Simulation summary

| compound | symmetry | functional | result |
|---|---|---|---|
| L12 HfIr3 | - | r²SCAN | rms displacement along one axis at 0 K (Hf) 0.027 Å; rms displacement along one axis at 0 K (Ir) 0.026 Å |
| rhombohedral Sr4N2HBr | R-3m | r²SCAN | rms displacement along one axis at 0 K (Sr) 0.042 Å; rms displacement along one axis at 0 K (N) 0.065 Å; rms displacement along one axis at 0 K (H) 0.171 Å; rms displacement along one axis at 0 K (Br) 0.048 Å |